First-principles data

* C vacancy near the interface of SiO2 on 4H-SiC(1-100), 5.6 Å into the 4H-SiC from interface 1, at a site bonded to 4 Si: r²SCAN (remark: one site in one model; a metastable level in HSE06; the same calculation in HSE06 missed its lab check) E<sub>t</sub> − E<sub>v</sub> (0/-1), 4H-SiC 2.20 eV